According to GGA-PBEsol, a thin film exposing the (100) face of NSc₃Si (about 9 Å thick (on the ordered crystal's own axes), with In for the outermost Sc) has a calculated E_gap of 0.0 eV. According to GGA-PBEsol, the (001) surface plane of Ni₄InSn₆ intermetallic (space group I-42m, #121) (9.4 Å film) has a γ_surf of 0.7 J/m^2. According to r²SCAN+SOC, Si at the Al position in Nb₆PtAl intermetallic (space group Pm-3, #200) (1 in 4) has a ΔE_sub of -0.5 eV. At the PET-OMat-S (machine-learned potential) level, the (001) surface plane of Fe₂Pd₆Cu intermetallic (space group Fmmm, #69) (11.6 Å film) shows a γ_surf of 1.6 J/m^2. According to r²SCAN+rVV10, a neutral O interstitial in Zn4HfSnO8 (space group P2/m) (28-atom cell, from the pure elements) has an energy of formation of 1.2 eV. At the DD-PBE0 level, BaHBr2 (space group Pm) shows a calculated E_gap of 7.1 eV. At the HISS level, BaSr₂Zn intermetallic (space group P4mm, #99) shows a D(E) averaged from about 0.4 eV below to about 0.4 eV above EF of 0.875 states/eV per atom. According to GGA-PBEsol, In at the Zn position (site 3 of 3) in ordered Mg₀.₁₂₅Cd₀.₅Zn₀.₃₇₅S (space group P3m1, #156) (16.7% In) (remark: doubtful) has a total spin magnetic moment of the cell of 0.067 Bohr magnetons and a largest local spin magnetic moment μ_spin of 0.015 Bohr magnetons. According to optB88-vdW, Nb₃Ru intermetallic (space group Immm, #71) has a D(E) averaged from about 0.2 eV below to about 0.2 eV above EF of 0.638 states/eV per atom and an average vF of 5.399 10⁵ m/s. At the GGA-PBEsol level, the neutral Cs vacancy in cesium potassium chromium bromide Cs₂KCrBr₆ (space group Fm-3m, #225) (30-atom cell) shows an average outward relaxation of the first-neighbor shell around the defect of 0.087 Å and a maximum atomic displacement in the host lattice of 0.922 Å. At the rigid-ion Morse (force field) level, the (101) surface plane of scheelite GeO₄Zr (4.4 Å film) shows a γ_surf of 1.6 J/m^2. According to r2SCAN meta-GGA, Cl₄F₂OsRb₂ (space group C2/m, #12) has a largest local spin magnetic moment μ_spin of 1.133 Bohr magnetons. At the r2SCAN meta-GGA level, the (010) surface plane of vanadium nickel phosphide V₄Ni₂P₃ (space group Amm2, #38) (5.2 Å film) (remark: doubtful) shows a net magnetization of 0.5 Bohr magnetons per atom. At the HSE06 hybrid DFT level, Te at the Si position in O₃SiZn (space group Ibam, #72) (1 in 8) shows a calculated largest energy gap near the Fermi level of 5.099 eV and a calculated ε(lowest unoccupied) − ε(highest occupied) of 5.099 eV. At the r2SCAN meta-GGA level, LaAg₈Cu₄ intermetallic (space group C2/m, #12) shows a D(E) averaged from about 0.4 eV below to about 0.4 eV above EF of 0.342 states/eV per atom. At the r2SCAN meta-GGA level, the (110) surface plane of ordered Cd₀.₅Zn₀.₅S (space group I-42d, #122) (6.0 Å film) shows a γ_surf of 0.5 J/m^2. At the HSE06 hybrid DFT level, the (110) surface plane of cesium ruthenium chloride Cs₂RuCl₆ (space group Fm-3m, #225) (7.2 Å film) shows a largest local spin magnetic moment μ_spin of 1.537 Bohr magnetons. According to GGA-PBEsol, Ag₂HgI₂Se (space group Cmc2₁, #36) has a S-wave velocity of the polycrystalline material of 1.021 km s⁻¹ and a ΘD (elastic) of 108.8 K. According to r2SCAN meta-GGA, the (001) surface plane of francium vanadium telluride FrVTe₂ (space group C2/c, #15) (8.5 Å film) has a net magnetization of 0.5 Bohr magnetons per atom. According to r2SCAN meta-GGA, the gold antimonide Au₅Sb₃ (space group Pmm2, #25) (remark: doubtful) has a D(E) averaged from about 0.4 eV below to about 0.4 eV above EF of 0.318 states/eV per atom. At the r2SCAN meta-GGA level, Ge₂PdPt₂SiTi₃ (space group Amm2, #38) shows an E_form of -0.9 eV atom⁻¹. According to r2SCAN meta-GGA, the neutral Cr vacancy in niobium chromium silicide Nb₂Cr₃Si (space group R-3m, #166) (24-atom cell, from the pure elements) has an energy of formation of 2.8 eV. According to HSE06 hybrid DFT, a neutral Y vacancy (next to 4 Ge and 3 Pd) in Y4Pd3Ge (space group Pmm2) (32-atom cell) has a D(E) averaged from about 0.4 eV below to about 0.4 eV above EF of 0.537 states/eV per atom. At the rVV10 level, the (100) surface plane of BCaCo₂P (space group I4mm, #107) (7.2 Å film) shows a work function Φ of 4.3 eV.